Simulation summary

When Hf substituting for C in 4H-silicon carbide (polytype 4H, h site of the C sublattice, uncharged, relaxed geometry with Hf off-center like a vacancy-adjacent interstitial) is calculated with DFT (PBEsol) (remark: from a small supercell, whose images affect the defect strongly; rough, as it relaxed to another structure than r2SCAN's; that move may be an artifact of one k-point; rough, as its distortion may be an artifact of one k-point), the interatomic distance from Hf to its 2nd nearest C among the neighbours of Hf and of its original site is 2.44 Å, the Hf–C bond-stretching force constant k (2nd closest C among the neighbours of Hf and of its original site) is 3.0 eV/Å², the interatomic distance from Hf to its 3rd nearest C among the neighbours of Hf and of its original site is 2.46 Å, the Hf–C stretching force constant for the 3rd nearest C among the neighbors of Hf and of its initial site is 2.5 eV/Å², the distance r(Hf–Si) to the 4th nearest Si (counting atoms neighbouring Hf or its site before relaxation) is 2.72 Å and the Hf–Si bond-stretching force constant (4th closest Si atom among the neighbours of Hf and of its original site) is 4.7 eV/Å².